DFT results

Measurements on LiNbO3 (ferroelectric, R3c) find an optical gap of 3.78 eV (direct, optical absorption).
Q: What does HSE06+D3(BJ) give for paraelectric lithium niobate?
A: The calculated band gap is 3.96 eV.